DFT results

r²SCAN gives B7 Be1 Dy2 Mn2 (space group Pmc2₁) (remark: 4f levels left out) a calculated band gap of 0.0 eV.

PBEsol predicts that Na1 Nb1 O3 (space group R3c) has a formation energy from the elements of -2.6 eV per atom. In experiments on Na1 Nb1 O3 (orthorhombic, Pbcm), the formation enthalpy is -1287 kJ/mol (298 K).

r²SCAN+rVV10 gives Rb5Li8Mg6H8F17 (space group Amm2) an elastic shear modulus of 47 GPa and a Young's modulus of 113 GPa.

r²SCAN predicts that Ag1 B6 C6 Li5 (space group R-3m) has a formation energy from the elements of -0.3 eV per atom.

AMSET without the carriers' screening of phonons (r²SCAN's bands fitted to HSE06's, with spin-orbit coupling) gives Bi1 N1 Sr3 (space group P6₃/mmc) (temperature: 600, bands: hse06, carriers: holes, doping: 19) a p-type Seebeck coefficient S (10¹⁹ cm⁻³, 600 K, AMSET) of 244 μV/K, a peak thermoelectric power factor (PF) for holes calculated with AMSET at 600 K of 5.2 μW/(cm K²), a doping-optimised p-type AMSET power factor along the most favourable axis at 600 K of 5.2 μW/(cm K²), an AMSET p-type PF_best/PF_worst at 600 K and the optimal doping for the best axis of 1.0 and a dimensionless figure of merit at 600 K, optimized over hole concentration, for an assumed phonon thermal conductivity of 0.25.

r²SCAN predicts that Ga2 N4 Si1 Zn1 (space group Pmn2₁) has a formation energy from the elements of -0.8 eV per atom.

r²SCAN predicts that Cd1 Se1 Te1 (space group P2₁3) has a B0 of 49 GPa.

r²SCAN predicts that Al2 As3 Ga1 (space group I-4m2) (carriers: holes, per-atom: 0.1) has a r2SCAN superconducting transition temperature at a doping of 0.1 holes per atom of 0.6 K, an anisotropic Tc at a doping of 0.1 holes per atom (r2SCAN) of 0.6 K, an EPC constant λ at a p-type doping level of 0.1 holes/atom (r2SCAN) of 0.40 and a r2SCAN ωln for hole doping of 0.1 per atom of 16.1 meV.

HSE06 gives Bi1 La1 O2 Se1 (space group I4₁/amd) a calculated direct gap Eg^dir of 2.82 eV and a ρ_calc of 7.89 g/cm³.

r²SCAN predicts that Bi1 La1 S1 (space group P4/nmm) has a ρ_calc of 7.47 g/cm³, a decomposition energy ΔEd (compound minus competing phases) of -15 meV per atom, a cohesive energy of 4.76 eV per atom and a DOS at EF of 0.07 per eV per atom.

r²SCANh, of the electrons alone, at long wavelengths predicts that Ti2PoO6 (space group C2/m) has a birefringence of 0.148 and an optical refractive index of 2.474.

r²SCAN+rVV10 predicts that Br1 O4 Th1 V1 (space group C2/m) has an atomic volume of 18 Å^3/atom.

r²SCAN+rVV10 predicts that CoVO4 (space group Cmcm) has a formation energy from the elements of -2.0 eV per atom.

LDA gives a (107)-oriented surface of Pd5 Zn2 (space group I4/mmm) a work function of 5.3 eV.

HSE06 predicts that Cd3 Mg1 Se4 (space group P-43m) has a calculated band gap of 2.0 eV.

r²SCAN+rVV10 gives a (100)-oriented surface of Mg1 Nb2 O4 (space group Pnnm) (remark: may be polar) a surface energy γ of 2.2 J/m².